PBE gives the (11-20) surface of VNbCN (space group P3m1) (4.3-Å-thick slab) (remark: doubtful: it includes the strain energy of another functional's geometry) an E_surf of 2.82 J m-2.
SevenNet-l3i5 (machine-learned potential) predicts that the (0001) surface of MnFe2 (space group P-3m1) (9.7-Å-thick slab) has an E_surf of 2.15 J m-2.
PBEsol gives the (111) surface of Ru (space group Fm-3m) (8.7-Å-thick slab) an E_surf of 2.89 J m-2.
MACE-MPA-0 (machine-learned potential) predicts that the (11-20) surface of Ge3SSeTe (space group P3m1) (9.9 Å film) has an E_surf of 0.19 J m-2.
r²SCAN gives the (010) surface of ZrGe2SiO8 (space group Cmmm) (9.6-Å-thick slab) an E_surf of 1.15 J m-2.
PBE gives the (101) surface of RuNiSi4 (space group P4/mmm) (9.6-Å-thick slab) an E_surf of 1.16 J m-2.
r²SCAN+SOC predicts that the (010) surface of Sc2InN3 (space group Immm) (6.9-Å-thick slab) (remark: doubtful: it includes the strain energy of another functional's geometry) has an E_surf of 1.18 J m-2.
EAM (force field) gives the (110) surface of CoPd2Ni (space group Pmm2) (8.5-Å-thick slab) an E_surf of 1.59 J m-2.
PBE gives the (001) surface of Sr2AuC (space group Cmcm) (10.0-Å-thick slab) an E_surf of 0.63 J m-2.
optB86b-vdW predicts that the (001) surface of tetragonal rutile SnO2 (6.5-Å-thick slab) (remark: doubtful: it includes the strain energy of another functional's geometry) has an E_surf of 2.02 J m-2.
PBE gives the (100) surface of GaAl2As3 (space group Imm2) (6.1-Å-thick slab) an E_surf of 0.71 J m-2.
PBE predicts that the (110) surface of rock-salt YN (space group Fm-3m) (10.3 Å film) (remark: doubtful: it includes the strain energy of another functional's geometry) has an E_surf of 2.10 J m-2.
PBEsol gives the (001) surface of Ta3Ge5Si (space group C2) (6.8-Å-thick slab) (remark: doubtful: it includes the strain energy of another functional's geometry) an E_surf of 1.97 J m-2.
PET-OMat-S (machine-learned potential) predicts that the (10-10) surface of WZ AlAs (3.5-Å-thick slab) has an E_surf of 0.53 J m-2.
SevenNet-l3i5 (machine-learned potential) predicts that the (100) surface of SrAuSi3 (space group I4mm) (8.9 Å film) has an E_surf of 0.49 J m-2.
rev-vdW-DF2 gives the (010) surface of FeB-type HfSi (3.8-Å-thick slab) (remark: doubtful: it includes the strain energy of another functional's geometry) an E_surf of 2.21 J m-2.